First-principles data

Task: estimate the r2SCAN+rVV10 result for a 2-atom Nb cluster on bare β-Si3N4(0001) (lowest form found, unreacted with the surface) (remark: this method missed its lab check; an atom lies within the surface; rests on an intact structure that is metastable against reacting with the surface; the surface is metastable, as it has a lower form).
Answer: binding energy per atom against isolated adatoms (positive if bound) -0.35 eV and energy to detach one atom as an isolated adatom -0.69 eV

Q: What does rev-vdW-DF2 give for Re_2 on bare wz-ZnO(101̄0) (most stable structure located, not reacted with the substrate) (remark: the same calculation in r2SCAN+rVV10 missed its lab check; rests on an intact structure that is metastable against reacting with the surface; a cluster reacted with the surface in this method)?
A: The binding energy per atom against isolated adatoms (positive if bound) is 2.28 eV, the energy to detach one atom as an isolated adatom is 4.55 eV, the energy per atom relative to the bulk metal is 3.92 eV and the binding energy per atom against free atoms (positive if bound) is 4.16 eV.

Q: What does rev-vdW-DF2 give for Mg_2/α-cristobalite SiO₂(101), F coverage 4.9 per nm² (most stable structure located, not reacted with the substrate) (remark: the same calculation in r2SCAN+rVV10 missed its lab check)?
A: The binding energy per atom against isolated adatoms (positive if bound) is 0.02 eV, the energy to detach one atom as an isolated adatom is 0.04 eV, the energy per atom relative to the bulk metal is 1.22 eV and the binding energy per atom against free atoms (positive if bound) is 0.16 eV.